We ran GGA-PBEsol on L12 MnPd3 and found that its magnetization M is 1.12 μB/atom.
When Hf1 O6 Pb2 Zr1 [P4/mmm] is calculated with GGA-PBEsol, the crystallographic density D_x is 9.228 g/cm³, the average nearest-neighbor distance ⟨d_NN⟩ is 2.228 Å, the unit-cell edge length a is 5.834 Å, the c lattice constant is 4.125 Å and the mean Zr-site bond distance (CN = 6) is 2.070 Å.